{"compound": "aqueous complexation reaction [Au(NH3)(H2O)3]3+ + NH3 = [Au(NH3)2(H2O)2]3+ + H2O", "method": "PBE0-D3(BJ)/SMD//B3LYP-D4 with 12 explicit outer waters", "remark": "the same calculation in ωB97M-V/SMD missed its lab check; the method's mean absolute error on like measurements is 2.2 log units; a structure keeps a stray imaginary mode", "log10 of the binding constant at 25 °C": 11.7}
{"compound": "N adatom on amorphous InGaZnO4 with 6.9 OH/nm²", "system": "surface coverage 0.86 /nm²", "method": "r²SCAN+rVV10", "remark": "not checked against measurements; one small patch, and a learned potential made the glass; the surface is metastable, as it has a lower form; a bond of the surface opens", "adsorption energy (negative if bound) [eV]": -1.76, "adsorption energy (against half a free N2 molecule) [eV]": 3.04}
{"compound": "N_O in amorphous In-Ga oxide (In:Ga = 1:1)", "system": "O site originally coordinated by Ga (1.83 Å) and two In (2.09 and 2.10 Å)", "method": "HISS", "remark": "a learned potential made the glass; not checked against measurements, and a related check on crystals missed; a single hole may be bound too weakly; one site in one model; includes a lasting rearrangement of the glass", "effective correlation energy U [eV]": 2.13}
{"compound": "amorphous Al2O3 with 7.2 OH per nm²", "system": "inhibitor layer of 1,2,4-triazole (bound by triazole + OH* → C2H2N3* + H2O), 1.11 nm² cell", "method": "optB88-vdW//r²SCAN+rVV10", "remark": "r2SCAN+rVV10 missed its lab check on layers' densities and losses; one patch of a glass that a learned potential made; sensitive to the site; some protons have moved; the slab has a lower form", "reaction energy per added molecule (from 0 to 0.9 per nm²) [eV]": -0.60, "reaction energy per added molecule (from 0.9 to 1.8 per nm²) [eV]": -0.55}